{"formula": "a-Ga2O3", "case": "Ga atom (bonded to 4 O at 1.82 to 1.86 Å) (the higher in coupling of 2 such), defect-free, melt-quenched sample 8", "xc": "r2SCAN with semicore states", "remark": "such values missed their lab check; a learned potential made the glass", "quadrupole coupling C_Q of ⁷¹Ga [MHz]": -12.4}
{"formula": "diamond (C)", "case": "Rh substitutional (Rh_C), total magnetic moment 1 μB for q = 0 and 0 μB for q = -1", "xc": "DD-r2SCAN", "remark": "the spin is unsure", "transition level above valence band (0/-1) [eV]": 4.41, "transition level below conduction band (0/-1) [eV]": 1.18}
{"formula": "amorphous In-Ga-Zn-O (In:Ga:Zn = 5:1:3)", "case": "Zn atom (bonded to 4 O; 3.35 Å from the defect) at an O vacancy with one H 3.0 Å away (charge -1; as H on metal; the missing O was bonded to 1 Ga and 2 Zn; the metals nearest to the vacant site are Ga at 1.6 Å, Zn at 1.7 Å, Zn at 2.0 Å, Zn at 3.0 Å and Zn at 3.2 Å)", "xc": "r²SCAN", "remark": "such values missed their lab check; a learned potential made the glass; it may ionize in a larger cell; metals trap two of the electrons, and in HSE06 such forms are almost never as stable as charge +1", "quadrupole coupling C_Q of ⁶⁷Zn [MHz]": 16.8, "field-gradient asymmetry η": 0.39}
{"formula": "θ-CuAl2(001) (Al-terminated)/α-quartz SiO2(0001) (O-terminated) CSL interface with Ta in place of Cu", "case": "one solute per 1.08 nm² of interface, lattice-matched at 3:5 surface cells with a 15° twist, mismatch strain of 3.5% and -0.4% taken up by SiO2", "xc": "GGA-PBEsol", "remark": "the same calculation in r2SCAN missed its lab check; an idealized interface, with no sites tried inside the SiO2; the partner has distorted; may depend strongly on the coverage; the conductor would break within itself first; the fracture surfaces are metastable; the bare oxygen-rich face may have a lower form", "Rice-Wang change in the work of separation per solute atom (negative if embrittling) (solute on the CuAl2 fracture surface) [eV]": 0.31}
{"formula": "amorphous Al2O3/amorphous InGaZnO4 heterostructure", "case": "O atom (bonded to 1 H at 0.97 Å, 1 Ga at 1.85 Å and 1 Zn at 1.94 Å; bonded to the added H; 1.5 Å into the amorphous InGaZnO4 from the interface) at Sn on Ga's site with added H (charge +2; 2.0 Å into the amorphous InGaZnO4 from the interface) in a stack", "xc": "HSE", "remark": "one small model of the interface; includes a wider rearrangement of the stack", "intrinsic-atomic-orbital (IAO) charge of O (ground state) [e]": -0.85}
{"formula": "amorphous In-Ga-Zn-O (In:Ga:Zn = 1:3:2)", "case": "O atom (bonded to 2 In and 1 Ga; 3.89 Å from the defect) at interstitial H (charge +1; as a hydroxyl; nearest metals Zn at 2.3 Å, In at 2.6 Å, Ga at 2.8 Å, Zn at 2.9 Å and Ga at 2.9 Å)", "xc": "LAK on r2SCAN geometries", "remark": "such values missed their lab check; a learned potential made the glass; includes a lasting rearrangement of the glass", "quadrupole coupling C_Q of ¹⁷O [MHz]": 5.08}
{"formula": "α-Al2O3", "sg": "R-3c", "case": "Te at the O position (Te_O), net spin moment: 1 μB for charge +5, 0 μB for charge +4, metastable defect configuration for charge +4", "xc": "HISS", "remark": "it has rearranged away from the named sites; an unsure charge correction; such values missed their lab check", "emission width at 0 K (electron capture at charge +5) [eV]": 0.63, "emission width at 0 K (hole capture at charge +4) [eV]": 0.67}
{"formula": "hydroxylated wurtzite ZnO(10-10) with 3.0 terminal OH, 3.0 bridging OH and 3.0 H2O per nm²", "case": "surface O atom (bonded to H and 3 Zn; donating an H bond to O; 1.6 Å below the adsorbate-free surface's top heavy atom) beside reacted EtSH (split into C2H5S (on Zn) and H2O (with OH from the slab, with no bond to the surface)), surface coverage 0.75 nm⁻²", "xc": "r2SCAN+rVV10", "remark": "other products may be lower", "bond length O-H [Å]": 1.02, "shortest bond length O-Zn [Å]": 1.98, "longest bond length O-Zn [Å]": 2.01, "hydrogen-bond length from H to its acceptor (donated to O) [Å]": 1.58}
{"formula": "rearranged configuration of F- and NH-bearing amorphous Si3N4", "case": "one impact of a neutral 50 eV Ar atom, incident at 55° from the normal, on a line that passes 0.90 Å from H 0.7 Å above the top and 0.89 Å from N at the top, slab at 0 K, depths below the host's highest atom, negative above it", "xc": "r2SCAN molecular dynamics", "remark": "one trajectory, not a mean; a learned potential made the glass", "kinetic energy of the projectile (at 22.6 fs) [eV]": 28.55, "kinetic energy of the projectile (at 28.7 fs) [eV]": 20.22, "kinetic energy of the projectile (at 63.4 fs) [eV]": 8.97, "kinetic energy of the projectile (at 100.7 fs) [eV]": 8.60, "kinetic energy of the projectile (at 131.2 fs) [eV]": 8.96, "kinetic energy of the projectile (at 173.2 fs) [eV]": 8.95}
{"formula": "bare MgO(100)", "case": "C atom (bonded to 2 F and C) of intact adsorbed hexafluorobutadiene, coverage 0.71 per nm²", "xc": "PBEsol ΔSCF on r2SCAN+rVV10 geometries", "remark": "its lab check passed, but had no case like this; at best metastable, as a reacted form is lower; less sure, as electrons probably drifted into a level that the hole pulls down", "core-level C 1s binding energy (from the vacuum level of the adsorbate-free surface, calibrated to one measured line) [eV]": 293.89}
{"formula": "S_Ti defect 1.1 Å beneath the Si/Ti-terminated (0001) surface of Ti5Si3", "case": "sulfur relaxes away from the ideal site", "xc": "BEEF-vdW on rescaled rev-vdW-DF2 geometries", "remark": "the same calculation in rev-vdW-DF2 missed its lab check on pure metals; metastable, as the impurity lies over 1 eV lower away from the site", "substitution energy (S taken from gaseous H2S minus H2, Ti returned to solid Ti) [eV]": 2.62, "segregation energy (from the like site 3.8 Å deep, negative if this site is favored) [eV]": -0.02}
{"formula": "HfZrO4", "sg": "Pc", "case": "H interstitial neighboring Sc at the Hf position (H_i–Sc_Hf), net spin moment: 1 μB for charge +1, 0 μB for charge 0, metastable defect configuration for charge +1", "xc": "DD-r2SCAN", "remark": "such values missed their lab check", "vertical emission energy if radiative (electron capture at charge +1) [eV]": 4.08}
{"formula": "AlN (0001) face with adsorbed fluorine (F/top-layer Al atomic ratio = 0.75)", "case": "C atom (bonded to 3 H and Ga, and to Al of the surface; C-Ga 2.10 Å, C-surface Al 2.08 Å) of intact adsorbed GaMe3, surface coverage 1.00 nm⁻²", "xc": "r2SCAN ΔSCF on r2SCAN+rVV10 geometries", "remark": "its lab check passed, but had no case like this; the slab has an unscreened polarization field; the slab's own field lowers the top's lines by roughly 0.55 eV against the substrate's; at best metastable, as a reacted form is lower; a bond of the surface opens", "core-level C 1s binding energy (from the vacuum level of the adsorbate-free surface, calibrated to one measured line) [eV]": 289.78}
{"formula": "gas-phase dissociative electron attachment e⁻ + PhNMe2 → Ph⁻ + NMe2", "case": "parent molecule: N,N-dimethylaniline", "xc": "CCSD(T)//ωB97X-D3(BJ)", "remark": "not checked against measurements", "thermochemical threshold energy at 0 K [eV]": 2.89}
{"formula": "Ir(acac)(CO)2 adsorbed on Ir(111) precovered with 5.6 NH per nm²", "case": "1.61 nm² cell, acac: acetylacetonate", "xc": "RPBE//rev-vdW-DF2", "remark": "the same calculation in rev-vdW-DF2 missed its lab check on clean surfaces; the layer has a lower arrangement that the search missed; the search may have missed a lower arrangement of the layer", "adsorption energy (negative if bound) [eV]": -0.09}
{"formula": "O interstitial near the amorphous HfO2/amorphous InGa3Zn2O8 interface", "case": "located 2.5 Å from interface 1 within a-HfO2, at q = +2 bonded to 2 Hf + 1 O, at q = -2 bonded to 3 Hf + 1 Zn", "xc": "HSE", "remark": "one site in one model; includes a wider rearrangement of the stack; the defect moves or rebonds away from this site; this method missed its lab check", "effective correlation energy U (charge -1) [eV]": -0.80}
{"formula": "aqueous conversion of [Sb(H3SiO4)(OH)2] (trigonal pyramidal, singlet, ligand bound by 1 O, protonated at O ×3) to [Sb(H3SiO4)(OH)2(H2O)] (seesaw, singlet, ligand bound by 1 O, protonated at O ×3)", "case": "balanced by liquid water; ligand, in any protonation state: silicate", "xc": "PBE0-D3(BJ)/SMD//B3LYP-D4 with no outer waters", "remark": "not checked against measurements", "standard Gibbs energy change at 25 °C [kJ/mol]": 10.8}
{"formula": "Si(100)-(2×1):H with one H bonded to each Si of every dimer", "case": "band of the C-H stretch of CH2 bonded to C and N (the 2nd highest in wavenumber of 4 such; 3 modes per cell) at the reacting site after the step Si-H* + Hf(NEt2)4 → Si-Hf(NEt2)3* + HNEt2, cell covering 1.2 square nanometres", "xc": "GGA-PBEsol", "remark": "the product may have lower forms", "harmonic wavenumber (intensity-weighted mean) [cm-1]": 2871}
{"formula": "magnesium diffusion along the Σ=5 (001) twist boundary of face-centred cubic Cu", "xc": "RPBE", "remark": "the same calculation in r2SCAN missed its lab check; may depend on the cell's width", "migration barrier of the pair of substitutional Mg and a vacancy on Cu sites (along [310]) [eV]": 0.52, "migration barrier of the pair of substitutional Mg and a vacancy on Cu sites (along [-130]) [eV]": 0.71}
{"formula": "amorphous In-Ga-Zn-O (In:Ga:Zn = 3:2:1)", "case": "24 Ga atoms, defect-free, melt-quenched sample 3", "xc": "LAK on r2SCAN geometries", "remark": "such values missed their lab check; a learned potential made the glass", "mean size of the quadrupole coupling C_Q of ⁷¹Ga (over all) [MHz]": 16.5, "mean size of the quadrupole coupling C_Q of ⁷¹Ga (over the 14 bonded to 4 O) [MHz]": 17.0, "mean size of the quadrupole coupling C_Q of ⁷¹Ga (over the 10 bonded to 5 O) [MHz]": 15.7}
{"formula": "Ta", "sg": "Im-3m", "case": "He_i migration, He in 3-fold Ta coordination at the rate-determining saddle point for three-dimensional diffusion", "xc": "r²SCAN", "remark": "rough, from a coarse k-mesh", "relaxation volume [Å³]": 6.3}
{"formula": "Si diffusion along the Σ11 (113)[1-10] symmetric tilt grain boundary in fcc Al", "xc": "r²SCAN", "remark": "this method missed its lab check", "energy of the substitutional Si above the most stable state of Si there [eV]": 0.00, "energy of the pair of substitutional Si and a vacancy on Al sites above the most stable state of Si there [eV]": 0.61, "energy of the Si interstitial or interstitialcy above the most stable state of Si there [eV]": 1.15}
{"formula": "excess La atom in non-crystalline Na2Si2O5", "case": "charge state q = +3, electron chemical potential at midgap, average over the cells' most stable sites", "xc": "r2SCAN+rVV10 on r2SCAN geometries", "remark": "not checked against measurements; a learned potential made the glass", "solution energy (against bulk La) [eV]": -4.75, "solution energy (against a free La atom) [eV]": -8.96}
{"formula": "RuSi", "sg": "Pm-3m", "case": "Co at the Ru position (Co_Ru)", "xc": "optB86b-vdW on r2SCAN geometries", "remark": "not checked against measurements; a structure wasn't relaxed in its final electronic state", "solution energy (against bulk Co and bulk Ru) [eV]": 0.84}